DFT results

| Formula | Symmetry | Case | Method | Remark | ¹⁷O Fermi contact term [MHz] | ¹⁷O anisotropic HFCC A_aniso (A∥ = A_iso + 2A_aniso) [MHz] |
|---|---|---|---|---|---|---|
| monoclinic HfO2 | P2_1/c | C_O-Lu_Hf, charge 0, spin 1/2, on the O site with 3 Hf at a mean 2.08 Å, about C1 symmetry, nucleus: O with 3 Hf at 2.05 to 2.09 Å, 2.76 Å from the atom with the most spin | r2SCAN on HSE06 geometries | in a test radical the isotropic part was over 25% off the all-electron value | -13.9 | -4.85 |